Calculated properties

compound  symmetry  case  experiment  theory  remark  E_surf [J/m2]
W2Mo  C2/m  (100) surface, 19.1 Å film  -  PBE  -  3.64
NbP (niobium monophosphide)  I4₁md, #109  (110) slab, 7.1 Å film  -  LDA  doubtful: it includes the strain energy of another functional's geometry  2.62
ordered Hg₀.₅Zn₀.₅Te  R3m, #160  (112̄0) slab, 4.4 Å film  -  PBEsol  -  0.19
VMoC  I4̄m2, #119  (100) slab, 6.2 Å film  -  PET-OMAD-S (machine-learned potential)  -  2.35
Co₂InSb  C2/m, #12  (100) slab, 6.0 Å film  -  PBEsol  -  1.43
wurtzite aluminium nitride  P6₃mc, #186  (112̄0) slab, 7.8 Å film  -  PBEsol  -  2.43
ordered Sc₀.₈In₀.₂N  Immm, #71  (010) slab, 4.5 Å film  -  LDA  doubtful: it includes the strain energy of another functional's geometry  1.39
Pb₅S₃SeTe  R3m, #160  (112̄0) slab, 8.6 Å film  -  LDA  doubtful: it includes the strain energy of another functional's geometry  0.42
ordered Mg₀.₅Zn₀.₅O  Pmc2₁, #26  (010) slab, 11.4 Å film  -  MACE-MPA-0 (machine-learned potential)  -  0.94
TiVO4  Pc  (010) surface, 13.7 Å film  -  MACE-MPA-0 (machine-learned potential)  -  0.62
fcc cobalt metal  -  (111) slab, 10.0 Å film  Co (Fm-3m): mean surface energy 2.282 J/m² (high temperature, near melting point)  PBE  doubtful: it includes the strain energy of another functional's geometry  2.09
PdSi (palladium monosilicide)  P2₁3, #198  (001) slab, 4.9 Å film  -  r2SCAN  doubtful: it includes the strain energy of another functional's geometry  0.64
ordered LiCl₀.₅I₀.₅  R3̄m, #166  (112̄0) slab, 4.0 Å film  -  PET-OMat-S (machine-learned potential)  -  0.06
Hf₂ZrC₃  P3̄m1, #164  (101̄0) slab, 8.6 Å film  -  MACE-MPA-0 (machine-learned potential)  -  3.60
YP (yttrium(III) phosphide)  Fm3̄m, #225  (001) slab, 22.4 Å film  -  PBEsol  -  0.85
ZrPtSi2  Pmn21  (100) surface, 6.1 Å film  -  r2SCAN  doubtful: it includes the strain energy of another functional's geometry  1.25
B3 aluminium antimonide  -  (110) slab, 4.4 Å film  -  r2SCAN  -  0.54
HfTa₂C₃  I4/mmm, #139  (001) slab, 6.7 Å film  -  r2SCAN  -  1.74
LiAg₂Ge  Fm3̄m, #225  (110) slab, 4.5 Å film  -  PBEsol  doubtful: it includes the strain energy of another functional's geometry  0.75
Ba2CdAs2  Cmc21  (100) surface, 4.6 Å film  -  PBEsol  -  0.61
2-manganese tetraphosphide  P1̄, #2  (010) slab, 5.4 Å film  -  PBEsol  doubtful  1.15
AgAl  R-3m  (11-20) surface, 10.4 Å film  -  EAM (force field)  -  1.13
Zr₂NbMoC₄  C2/m, #12  (010) slab, 4.8 Å film  -  MACE-MPA-0 (machine-learned potential)  -  2.85
zincblende cadmium monosulfide  -  (110) slab, 6.2 Å film  -  PBEsol  -  0.47
ordered Cd₀.₅Zn₀.₅Se  P3m1, #156  (112̄0) slab, 6.2 Å film  -  PBEsol  -  0.32
Al₂GaAs₃  I4̄m2, #119  (100) slab, 6.0 Å film  -  PBEsol  -  0.82
hcp metallic silver  P6₃/mmc, #194  (112̄0) slab, 8.6 Å film  Ag (Fm-3m): mean surface energy 1.14 J/m²  PBE  doubtful: it includes the strain energy of another functional's geometry  0.89
In₂AlSb₃  P3m1, #156  (112̄0) slab, 6.8 Å film  -  PBEsol  -  0.50
Ni₂Al₅  C2/m, #12  (100) slab, 4.4 Å film  -  PBEsol  -  1.31
NbMo₂  P3̄m1, #164  (0001) slab, 14.0 Å film  -  SevenNet-0 (machine-learned potential)  -  3.12
LaGeSn  I4̄m2, #119  (100) slab, 6.5 Å film  -  LDA  doubtful: it includes the strain energy of another functional's geometry  0.92
Cd2Zn3S3Te2  R3m  (11-20) surface, 6.1 Å film  -  PBE+D3  doubtful: it includes the strain energy of another functional's geometry  0.39